ZrNi8 in I4/mmm
functional: PBEsol
net moment: 0.22 μB per atom

intermetallic Sr2Rh3Sn in R-3m, No. 166, Ba at the Sr position, 1 out of 8
functional: r2SCAN
lattice constant a: 5.824 Å
lattice constant c: 12.72 Å
mean distance from the doped site to its 16 nearest neighbours: 3.364 Å
change in volume per atom: 0.907 %

intermetallic Ca3ZrPd4 in P4/mmm, No. 123, Hf at the Zr position, 1 out of 4
functional: HISS
density of states within about 0.4 eV of the Fermi level: 0.369 states/eV per atom

calcium tin selenide (CaSn2Se3) in C2/m, No. 12, (010) face, film 6.3 angstroms in thickness
functional: PBEsol
work function: 4.76 eV